Computed values

Within r2SCAN+rVV10, C2H6Cd in P21/c is found to have an electron band mass of 1.70 m0.

Within DFT-r2SCAN, ZnDyPO in R-3m, no. 166 is found to have an ab-plane hole mass of 0.33 m0 and a hole effective mass along [001] of 4.2 m0.

Within r2SCAN+rVV10, C10H8Br2N2Pd in C2/c, no. 15 is found to have a splitting of the top two valence bands of 0.06 eV.

C5H11NO in P21/c was studied in r2SCAN+rVV10, where its magnitude of the N quadrupole coupling constant equals 2.89 MHz and its highest zero-field quadrupole resonance frequency of the N nuclei equals 2.42 MHz.

C17H17ClIN3O in Cc was studied in r2SCAN+rVV10, where its 2p orbital population per C atom (occupied states) equals 2.8, its band center ε_2p − E_VBM of occupied C states equals -5.43 eV, its 1s orbital population per H atom (occupied states) equals 0.7, its band center ε_1s − E_VBM of occupied H states equals -6.19 eV, its 2p orbital population per O atom (occupied states) equals 4.2 and its band center ε_2p − E_VBM of occupied O states equals -5.22 eV.

Within DFT-r2SCAN, Cu8HfMg3 in P3m1, no. 156 is found to have an unscreened Drude plasma frequency ħω_p of 4.04 eV, a minimum Drude plasma frequency over polarization directions of 3.33 eV, a position of the lowest plasmon resonance of 12.23 eV, a −Re(ε)/Im(ε) at a wavelength of 633 nm of 0.73, a solar absorptance of an opaque sample of 28 % and a visible light transmission (VLT) through a 10 nm film of 25 %.

TmMgInBr6 in P-31c was studied in r2SCAN+rVV10, where its splitting of the top two valence bands equals 0.58 eV.

Within r2SCAN+U, AlMnO3 in P-1, no. 2 is found to have a theoretical E_g (direct) of 1.96 eV.

SnSrOSe in Pnma, no. 62 was studied in r2SCAN+rVV10, where its effective electron mass in the b direction equals 0.30 m0, its electron effective mass along [100] equals 1.4 m0 and its electron mass parallel to the c-axis equals 1.5 m0.

Al2GaZn5 in Immm, no. 71 was studied in DFT-r2SCAN, where its mean Bader charge on zinc atoms equals -0.18 e, its mean Bader charge on gallium atoms equals -0.38 e and its mean Bader charge on aluminum atoms equals 0.64 e.

Within DFT-r2SCAN, CaCoGa4 in Pmma is found to have a partial DOS of Ca 3d states at E_F per eV and Ca atom of 0.18, a partial DOS of Co 3d states at E_F per eV and Co atom of 0.49, a partial DOS of Ga 4s states at E_F per eV and Ga atom of 0.022 and a partial DOS of Ga 4p states at E_F per eV and Ga atom of 0.19.

x-Ca2SiO4 was studied in DFT-HSE06, where its theoretical bandgap energy equals 6.13 eV.

RbPb2F7 in Cmmm was studied in DFT-r2SCAN, where its small-sphere absorption in water over the 400–700 nm range equals 1.6 μm²/μm³ and its small-sphere absorption in water over the 700–1350 nm range equals 32 μm²/μm³.

Within DFT-r2SCAN, InAg3Sr4 in Pmm2, no. 25 is found to have a bulk modulus B of 29 GPa.

Within r2SCAN+U, Cs2TlMo3F12 in C2/m is found to have an absolute difference between majority- and minority-spin VBM energies of 0.26 eV and a width of the fully spin-polarized energy window above the CBM of 0.19 eV.

C4H20B6N2O14 in P-1 was studied in r2SCAN+rVV10, where its electron band mass equals 0.72 m0.